* Sr hopping along O-Si⁴⁺-O in amorphous SiO2, model A (around 110: Si-O-Si 150° and 144°) at +2.0% strain: HSE formation energy relative to the atom in crystalline Si -1.34 eV
* O/Rh(111) system after a total O₂ exposure of 1 L at T = 450 K: the mean of r²SCAN and BEEF-vdW adsorption energy of the last O atoms -1.97 eV, mean O adsorption energy -2.00 eV
* Cu Σ11(113) GB with C segregated to interstitial site 1 in a 3× supercell: r²SCAN excess volume 0.234 Å, specific resistance 0.445 fΩ m²
* P jump along the Si3+–O–Si4+ linkage in a-SiO₂ with one V_O (across site 4, Si–O–Si bond angle of 119°, q = +1): r²SCAN (VASP, relaxed, arrangements: 3, force limit: 0.015) energy change in the hop 0.500 eV
* Σ17(530) Cu GB with S_Cu at the tight site: r²SCAN (VASP, on a learned potential's structure, cutoff ev: 450, mesh ang: 32) segregation energy per defect -1.09 eV, boundary energy 0.49 J/m²
* substitutional B on Si site 1 (2 Pt and 2 Si neighbors) in layer 1 of the a-Pt₀.₅₀Si₀.₅₀/Si interface (sample 2): HSE06 + spin-orbit coupling segregation energy from the bulk -0.34 eV, shift of the electron barrier 0.036 eV
* insertion AlF + H₃Si–PH₂ → H₃Si–AlF–PH₂: MP2 (PySCF, basis: jul-cc-pV(5+d)Z) reaction energy -88.04 kJ/mol
* Σ5(210) Rh grain boundary with B at interstitial site 1 and P at the loose substitutional site: r²SCAN segregation energy per defect -1.27 eV, excess volume 1.41 Å, specific resistance 0.745 fΩ m²
* a Σ9(221) grain boundary in Rh with B in hole 1 and O in hole 2 and S in hole 3: LDA (CP2K, on a learned potential's structure, mesh ang: 28, transmission mesh ang: 130) specific resistance 0.888 fΩ m²
* oxygen diffusion along O–Si⁴⁺–O around site 23 in model B of the Si(110)/SiO₂ interface (Si–O–Si bond angles of 139° and 128°): HSE formation energy relative to the atom in crystalline Si 4.46 eV, energy change in the hop -0.250 eV, migration barrier 1.74 eV
* Σ3(111) Rh GB with Cl inserted in cavity 1: LDA (VASP, on a learned potential's structure, mesh ang: 32) segregation energy per defect -2.03 eV
* Rh Σ3(111) with substitutional P at one expanded GB site and substitutional S at one compressed GB site in a cell of 2 times the boundary area: r²SCAN (CP2K, on a learned potential's structure, mesh ang: 28, transmission mesh ang: 130) specific resistance 1.114 fΩ m²
* Σ9(114) grain boundary in Mo, second form, with its roomy atom taken out and its tight atom taken out: LDA (VASP, on a learned potential's structure, mesh ang: 32) segregation energy per defect -3.00 eV, boundary energy 2.173 J/m²
* As migration along the Si⁰–Si²⁺–O path at the Si(001)/SiO₂ interface (model A, entry 8, Si–Si distance 2.39 Å, Si–O–Si angle 136°): r²SCAN (CP2K, relaxed, spin orbit: False) energy change in the hop 1.64 eV
* H hopping along P(for O)-Si⁴⁺-O in amorphous SiO2, model B (around 40: Si-O-Si 129° and 131°): HSE energy change in the hop 1.84 eV
* Σ5(310) grain boundary in Cu (structure 2): r²SCAN (our DFT code, on a learned potential's structure, mesh ang: 28, transmission mesh ang: 130) specific resistance 0.206 fΩ m²
* silicon contacted by amorphous Ti₀.₅₀Si₀.₅₀ (sample 5) with B in place of Si at site 1 of plane 5 (4 neighboring Si atoms): r²SCAN (VASP, relaxed) segregation energy from the bulk -0.58 eV, shift of the electron barrier 0.863 eV, volume added by the dopant -11.2 Å³
* a (10-11) grain boundary in Ru with S for its roomy atom: LDA (CP2K, on a learned potential's structure, grid ry: 600, mesh ang: 28, transmission mesh ang: 130) specific resistance 0.636 fΩ m²
* substitutional S on Ge site 6 of plane 4, with 1 Ge and 3 Si nearest neighbors, in wide sample 3 of an amorphous Ti₀.₅₀(Si,Ge)0.50 contact to Si₀.₅Ge₀.₅: r²SCAN volume added by the dopant -0.346 Å³, energy left once the dopant is taken out 0.00034 eV, volume change left once the dopant is taken out, in size 0.26 Å³
* a Σ3(112) grain boundary in Mo with C in hole 1: r²SCAN (VASP, on a learned potential's structure, cutoff ev: 450, mesh ang: 32, semicore: True) segregation energy per defect -1.51 eV, boundary energy -1.27 J/m²
* insertion SiCl₂ + H₃Si–NH₂ → H₃Si–SiCl₂–NH₂: MP2 (Psi4) insertion barrier 1.60 kJ/mol
* Pt hopping along Si³⁺-O-Si³⁺ at a Si(110)/SiO2 interface, model B (across 28: Si-O-Si 139°) at +0.5% strain: HSE formation energy relative to the atom in crystalline Si 2.81 eV
* substitutional arsenic impurity at the a-Ti₀.₅₀(Si,Ge)0.50-on-Si₀.₅Ge₀.₅ contact (sample 12, atomic plane 3, Si site 2, first shell of 2 Ge and 2 Si): r²SCAN (VASP, relaxed, k points: 4) segregation energy from the bulk -0.67 eV, shift of the electron barrier -0.860 eV, volume added by the dopant 3.17 Å³
* selenium impurity occupying silicon site 8 in plane 4, surrounded by 4 Si, at an amorphous Ti₀.₅₀Si₀.₅₀ contact on silicon (wide sample 7): HSE06 + spin-orbit coupling segregation energy from the bulk -0.77 eV, shift of the electron barrier -0.524 eV